Simulation summary

a Si dangling bond (backed by two O and one Si) with added S near the interface of SiO2 on Si(001) (model 2), 0.9 Å into the amorphous SiO2 from interface 1 by r²SCAN (remark: one site in one model; the defect moves or rebonds away from this site; the site was built around H, so may be tight; a lower structure may be missing; the passivant also bonds to other atoms; includes a wider rearrangement of the stack; not checked against measurements) → passivation reaction energy (negative if exothermic) exchanging atoms with orthorhombic S8 (Fermi level at mid-gap of Si) -0.19 eV, passivation reaction energy (negative if exothermic) from H2S, releasing H2 (Fermi level at mid-gap of Si) 0.09 eV
zinc blende gallium monoarsenide, Ga-site Os (Os(Ga)), charge 0, spin 1/2, about C3v symmetry, nucleus: Ga with 4 As at 2.45 Å, 7.96 Å from the atom with the most spin, mean of 3 alike by r²SCAN on HSE06 geometries (remark: sensitive to the k-mesh) → net spin on the atom (in its Voronoi cell) 0.005 electrons
amorphous Ga-Zn mixed oxide with a molar Ga-to-Zn ratio of 5:1, O atom (bonded to 3 Ga; 2.05 Å from the defect) at interstitial H (charge +1; as a hydroxyl; nearest metals Ga at 2.3 Å, Ga at 2.4 Å, Ga at 2.7 Å, Ga at 2.9 Å and Ga at 3.1 Å) by HSE06 on r²SCAN geometries (remark: such values missed their lab check; a learned potential made the glass) → quadrupole coupling C_Q of ¹⁷O 4.87 MHz
tetragonal germanium(IV) oxide in P42/mnm, No. 136, cleavage along the (100) plane, rutile-type structure, cut between atomic planes 0.50 Å apart, with O outermost on both sides by r²SCAN → rigid separation energy (at a rigid opening of 1.4 Å) 2.951 J/m², rigid separation energy (at a rigid opening of 1.9 Å) 3.300 J/m², rigid separation energy (at a rigid opening of 2.6 Å) 3.505 J/m², rigid separation energy (at a rigid opening of 3.6 Å) 3.591 J/m², rigid separation energy (rigidly separated, far apart) 3.613 J/m²
the aqueous cleavage of the Si-H bond of Si(SiH3)F2-H (a cluster model of silicon) by HF2⁻ with NH4⁺, 3 further explicit waters, etchant at 1 mol/L, its parts already together, associative path by r²SCAN-D4/SMD//B3LYP-D4 (remark: this method missed its lab check) → Gibbs energy barrier at 25 °C (largest rise from the reactants or any minimum reached first) 30.8 kJ/mol, log10 of the Eyring rate per bond in s⁻¹ (25 °C, 1 mol/L of preassociated etchant) 7.4
scission of the boron–oxygen bond of BF2-OSi(OH)3, a cluster model of borosilicate glass, by OH⁻ accompanied by N(CH3)4⁺ in water, 3 further explicit waters, etchant at 1 mol/L, its parts already together, associative path by ωB97M-V/SMD//B3LYP-D4 (remark: this method missed its lab check) → electronic energy of the reactant complex relative to the separated reactants -103.9 kJ/mol, electronic energy of the first intermediate relative to the separated reactants (adduct) -205.5 kJ/mol, electronic energy of the second transition state relative to the separated reactants (3 H transfers) -90.8 kJ/mol, electronic energy of the second intermediate relative to the separated reactants (adduct) -96.1 kJ/mol, electronic energy of the third transition state relative to the separated reactants (B-O breaks) -96.7 kJ/mol, electronic energy of the product complex relative to the separated reactants -196.3 kJ/mol
alpha-quartz silicon(IV) oxide, defect pair of O-site S and Cu at an interstitial site (S(O)–Cu(i)), charge 0, spin 1/2, about C1 symmetry, nucleus: S with 2 Si at 2.04 to 2.42 Å and 1 Cu at 2.22 Å, part of the defect, 2.22 Å from the atom with the most spin by PBEsol on HSE06 geometries (remark: this charge is never the stable one; the isotropic part lacks core polarization) → isotropic ³³S hyperfine coupling a 69.4 MHz, axial ³³S hyperfine coupling b (A∥ = a + 2b) 22.9 MHz
anatase TiO2 in I41/amd, N on O's site, net spin 1 μB at charge +4 and 2 μB at charge +3, in a metastable form at charge +4 by DD-r²SCAN (remark: it has rearranged away from the named sites; one charge is never the lowest (negative U)) → transition level above valence band (+4/+3) 2.35 eV, transition level below conduction band (+4/+3) 1.62 eV
short-circuited Ru(0001)/Pca2_1-ZrO2(111)/Ru(0001) heterostructure, 6 cation planes thick, hcp Ru strained to fit the film, abrupt single-domain model, polarization counted from cubic fluorite, with 1/2 O removed and 1/2 N added for each outermost cation at its top interface, polarized away from the top interface, at the interface that the polarization points away from by r²SCAN+rVV10 (remark: not checked against measurements) → distance from the film's outermost cations to the electrode's first plane 2.76 Å, buckling of the electrode's first plane 0.21 Å, Bader charge of the nearer half of the electrode 2.19 e/nm², mean Bader charge of the film's outermost N -1.29 e, mean Bader charge of the film's outermost O -1.29 e, greatest height of the film's N beyond its outermost cations 1.47 Å
amorphous Ga-Zn mixed oxide with a molar Ga-to-Zn ratio of 1:1, O atom (bonded to 1 Ga and 3 Zn; 2.69 Å from the defect) at interstitial H (charge -1; as H on metal; nearest metals Zn at 1.7 Å, Zn at 1.7 Å, Ga at 3.1 Å, Ga at 3.2 Å and Ga at 3.4 Å) by r²SCAN (remark: not checked against measurements; a learned potential made the glass; usually not the lowest form at this charge; without the cell's charged background, about 0.2 eV higher per unit of positive charge; with the core hole its sign may differ) → initial-state O 1s binding-energy shift (relative to its element's mean in the defect-free film) 0.07 eV, initial-state O 1s binding-energy shift (relative to the same atom without the defect) -0.28 eV
excess hydrogen atom in a-W64B20N16, in one cell, at the most stable site, with nearby atoms W 1.87, W 1.95, W 1.95 Å away, without zero-point energy by r²SCAN (remark: not checked against measurements; a learned potential made the glass) → solution energy at the most stable site (per atom, from H2 gas) -0.09 eV
H adatom on Ir(111) precovered with 4.8 I atoms per nm², 1.03 nm² cell by r²SCAN+rVV10//rev-vdW-DF2 (remark: the same calculation in rev-vdW-DF2 missed its lab check on clean surfaces) → formation energy (against H2(g)) -0.60 eV, change in adsorption energy from the clean surface (positive if weaker) 0.02 eV
Si0.5Ge0.5(100) fully covered by OH–Si–Ge–H dimers, with the adsorbates on alternating sides of the row, etch step (*GeH)(*Si)2Si(OH) + HF(g) + H2O(g) → (*GeH)(*Si)SiF(OH) + *SiH + H2O(g) (HF breaking the Si-Si back bond, with H2O as the proton's relay), at the Si that starts bonded to O at 1.66, Si at 2.35, Si at 2.36 and Ge at 2.47 Å, whose 2.35 Å bond breaks, 1.22 nm² cell by HSE06-D3(BJ)//r²SCAN+rVV10 with a ωB97M-V cluster correction (remark: not checked against measurements; a better way to the gas may need less; one random arrangement of the alloy; other bonds change too) → desorption energy of the gaseous product 0.46 eV
gaseous BCl2(OiPr), name: dichloro(isopropoxy)borane by binary-encounter-Bethe (BEB) theory on G0W0 levels//ωB97X-D3(BJ) (remark: not checked against measurements) → electron energy at the peak of the ionization cross section 76 eV
hydroxylated bixbyite Y2O3(111), with 3.1 bridging OH per nm², band of the bend of OH bonded to three Y (the lower in wavenumber of 2 such; one mode per cell) at the reacting site after the step O-H* + MoO2Cl2 → O-MoO2Cl* + HCl, 1.9 nm² cell by rev-vdW-DF2 (remark: not checked against measurements; the product may have lower forms) → infrared intensity (per cell, field normal to the surface) 1.2 km/mol
one niobium atom incorporated on the tungsten sublattice of tetragonal WSi2 at 3.1 Å below the silicon-terminated (112) face by rev-vdW-DF2 → height of Nb above the clean surface's top atoms -3.09 Å, displacement of Nb from the lattice site 0.05 Å, distance from Nb to the nearest Si 2.64 Å, distance from Nb to the nearest W 3.17 Å, Bader charge of Nb 0.72 e, largest displacement of a host atom 0.31 Å
clean Cu(111) surface, N atom (bonded to H, C and Si, and to Cu of the surface) of intact adsorbed SiH2(NHtBu)2, coverage 0.67 per nm² by r²SCAN ΔSCF on r²SCAN+rVV10 geometries (remark: its lab check passed, but had no case like this) → core-level N 1s binding energy (from the Fermi level, calibrated to one measured line) 398.53 eV
protonolysis reaction ScCl3(g) + CH3CH2OH(g) → Sc(CH3CH2O)Cl2(g) + HCl(g) by collision-limit rate theory on ωB97M-V//ωB97X-D3(BJ) (remark: this method missed its lab check on rates; no saddle was found, and the real rate may be far lower; the pair may be trapped as a complex) → log10 of an upper bound on the rate constant in cm³ molecule⁻¹ s⁻¹ (100 °C, high-pressure limit) -10.5, log10 of an upper bound on the rate constant in cm³ molecule⁻¹ s⁻¹ (200 °C, high-pressure limit) -10.3, log10 of an upper bound on the rate constant in cm³ molecule⁻¹ s⁻¹ (300 °C, high-pressure limit) -10.2, log10 of an upper bound on the rate constant in cm³ molecule⁻¹ s⁻¹ (400 °C, high-pressure limit) -10.0
PH3 adsorbed on the clean Ag(111) surface, coverage 0.87 per nm², intact by r²SCAN+rVV10 → shortest bond from adsorbate P to surface Ag 2.49 Å, largest change in P-H bond length on adsorption -0.006 Å
single Cd atom on freestanding 1H-MoSe2 monolayer with two adjacent Se column vacancies (four Se atoms missing) by RPBE on r²SCAN+rVV10 geometries (remark: not checked against measurements) → barrier to pass through the sheet from where it lands 0.20 eV
amorphous In-Zn mixed oxide with a molar In-to-Zn ratio of 1:5, O atom (bonded to 2 In and 2 Zn; 3.04 Å from the defect) at interstitial H (charge -1; as H on metal; nearest metals In at 1.8 Å, Zn at 1.8 Å, Zn at 2.8 Å, Zn at 2.9 Å and Zn at 3.0 Å) by r²SCAN (remark: such values missed their lab check; a learned potential made the glass; usually not the lowest form at this charge) → quadrupole coupling C_Q of ¹⁷O 1.79 MHz, field-gradient asymmetry η 0.12
TS2 (Si–N bond cleavage, SiBN model cluster SiF3-NHBH2, aqueous F⁻ etchant), 3 further explicit waters, etchant at 1 mol/L, associative path; at this point: Si-O forms by ωB97M-V/SMD//B3LYP-D4 → Si-N Wiberg bond order (bond to the leaving group) 0.65, intrinsic atomic orbital charge on the central Si 2.00 e, intrinsic atomic orbital charge on the leaving N -0.96 e, Si-O Wiberg bond order (forming bond) 0.08
5-layer MoSe2 with AbA BcB AbA CaC AbA stacking, sites lettered from the bottom, anions in capitals by HSE06 on r²SCAN+rVV10 geometries (remark: not checked against measurements) → calculated band gap 1.5 eV
β-Si3N4(0001) with 6.0 F and 6.0 NH per nm², etch step (*N)2SiF2 + H2O(g) → (*N)SiF2(OH) + *NH (H2O breaking the Si-N back bond; once the site has reacted with 1 HF; the site also has a dative bond to *NH2), 1.50 nm² cell by r²SCAN+rVV10 (remark: other bonds change too) → zero-point correction to the reaction energy (from the separated reactants to the product) 0.06 eV